{"compound": "rhombohedral CaMgS8Sc4", "space_group": "R3m, No. 160", "method": "r2SCAN", "high-frequency relative permittivity": 5.51, "ionic dielectric constant ε_ion": 7.78, "index of refraction": 2.35, "birefringence": 0.115, "below-bandgap Fresnel reflectance": 0.162, "electronic polarisability [Å³ per formula unit]": 46.0}
{"compound": "monoclinic CdCu2S3SiTe", "space_group": "Cm, No. 8", "method": "HSE06", "high-frequency relative permittivity": 6.84, "index of refraction": 2.62, "birefringence": 0.088, "below-bandgap Fresnel reflectance": 0.200, "electronic polarisability [Å³ per formula unit]": 26.6}